First-principles data

AgBiCoF6 [P-31c, #163] by r2SCAN+U => Ag 4d orbital occupancy per atom 10, occupied Ag 4d band centre relative to the VBM -0.74 eV, Bi 6s orbital occupancy per atom 1.9, occupied Bi 6s band centre relative to the VBM -8.62 eV, Bi 6p orbital occupancy per atom 0.9, occupied Bi 6p band centre relative to the VBM -5.37 eV
AgAuBr4 [C2/c, #15] by r2SCAN+rVV10 => Ag 4d orbital occupancy per atom 9.9, occupied Ag 4d band centre relative to the VBM -2.17 eV, Au 5d orbital occupancy per atom 9.2, occupied Au 5d band centre relative to the VBM -4.47 eV, Br 4p orbital occupancy per atom 5.3, occupied Br 4p band centre relative to the VBM -2.60 eV
Ba8Au3In2 [Cmmm] by r²SCAN => In 5p orbital occupancy per atom 3.4, In 5p-band center vs. E_F (occupied states) -0.74 eV
L10 VRh by r²SCAN => V 3d orbital occupancy per atom 3.8, V 3d-band center vs. E_F (occupied states) -1.91 eV, Rh 4d orbital occupancy per atom 8.2, Rh 4d-band center vs. E_F (occupied states) -3.26 eV
TaPd6Te [P4/mmm] by r²SCAN => Te 5p orbital occupancy per atom 4.1, Te 5p-band center vs. E_F (occupied states) -4.39 eV
RbPbSb [Pnma, #62] by r2SCAN+rVV10 => Rb 4p orbital occupancy per atom 6.0, occupied Rb 4p band centre relative to the VBM -12.56 eV, Pb 6s orbital occupancy per atom 1.8, occupied Pb 6s band centre relative to the VBM -8.57 eV, Pb 6p orbital occupancy per atom 2.2, Sb 5s orbital occupancy per atom 1.7
Ga8O5(BO4)(BO3)3 [Cm, #8] by r²SCAN => O 2p orbital occupancy per atom 4.9, occupied O 2p band centre relative to the VBM -3.46 eV
Sn3GeO8 [Immm, #71] by r²SCAN => Ge 4p orbital occupancy per atom 1.0, occupied Ge 4p band centre relative to the VBM -4.60 eV, O 2p orbital occupancy per atom 5.0, occupied O 2p band centre relative to the VBM -2.67 eV
BaZnIn [P6_3/mmc, #194] by r²SCAN => In 5p orbital occupancy per atom 3.2, In 5p-band center vs. E_F (occupied states) -1.45 eV
Ba2Pd4AgGa3 [P-4m2, #115] by r²SCAN => Ga 4s orbital occupancy per atom 1.4, Ga 4s-band center vs. E_F (occupied states) -6.28 eV, Ga 4p orbital occupancy per atom 2.2, Ga 4p-band center vs. E_F (occupied states) -2.56 eV
Ni2IrZn [Cm, #8] by r²SCAN => Ni 3d orbital occupancy per atom 8.9, Ni 3d-band center vs. E_F (occupied states) -1.95 eV, Ir 5d orbital occupancy per atom 8.2, Ir 5d-band center vs. E_F (occupied states) -3.38 eV, Zn 3d orbital occupancy per atom 10, Zn 3d-band center vs. E_F (occupied states) -7.47 eV
Ra2SrTeO6 [Fm-3m] by r²SCAN => Te 5s orbital occupancy per atom 0.7, occupied Te 5s band centre relative to the VBM -8.47 eV, Te 5p orbital occupancy per atom 1.2, occupied Te 5p band centre relative to the VBM -4.51 eV, O 2p orbital occupancy per atom 5.2, occupied O 2p band centre relative to the VBM -1.63 eV
Cd3Te2Se [Cc] by r2SCAN+rVV10 => Cd 4d orbital occupancy per atom 10, occupied Cd 4d band centre relative to the VBM -8.21 eV, Te 5s orbital occupancy per atom 1.9, occupied Te 5s band centre relative to the VBM -10.69 eV, Te 5p orbital occupancy per atom 5.1, occupied Te 5p band centre relative to the VBM -1.88 eV
HoRuGe [Pnma] by r²SCAN => Ge 4p orbital occupancy per atom 2.8, Ge 4p-band center vs. E_F (occupied states) -3.18 eV
ThRhP [P6_3/mmc, #194] by r²SCAN => Th 6d orbital occupancy per atom 2.6, Th 6d-band center vs. E_F (occupied states) -3.34 eV, Th 5f orbital occupancy per atom 0.6, Th 5f-band center vs. E_F (occupied states) -2.17 eV, Rh 4d orbital occupancy per atom 8.3, Rh 4d-band center vs. E_F (occupied states) -3.02 eV
KSbBrF3 [P-1, #2] by r²SCAN => K 3p orbital occupancy per atom 6.0, occupied K 3p band centre relative to the VBM -11.64 eV, Sb 5s orbital occupancy per atom 1.7, occupied Sb 5s band centre relative to the VBM -6.16 eV, Sb 5p orbital occupancy per atom 1.3, occupied Sb 5p band centre relative to the VBM -4.09 eV